DFT results

Formula & Symmetry & System & Theory & Remark & ¹⁷O principal hyperfine coupling constant (smallest in magnitude) [MHz] & Oxygen-17 hyperfine interaction tensor eigenvalue with the middle absolute value [MHz] & ¹⁷O HFC principal value A$_{ii}$ (greatest in magnitude) [MHz] & Core-polarisation term of the isotropic ¹⁷O HFCC [MHz] \\
\hline
alpha-Al$_{2}$O$_{3}$ & - & germanium at the aluminum position complexed with lanthanum at the aluminum position, charge 0, spin 1/2, about C1 symmetry, nucleus: O with 2 Al at 1.81 to 1.94 Å, 1 Ge at 1.98 Å and 1 La at 2.15 Å, 1.98 Å from the atom with the most spin & DFT-HSE06 & this charge is never the stable one & -27.7 & -27.8 & -60.0 & 8.19 \\
orthorhombic HfO$_{2}$ & #29 & indium at the hafnium position, charge 0, spin 1/2, about C1 symmetry, nucleus: O with 3 Hf at 2.05 to 2.15 Å, 4.92 Å from the atom with the most spin & DFT-HSE06 & a lower, rearranged state exists; the electron may be partly the host's own & 0.70 & 0.85 & -11.5 & 3.38 \\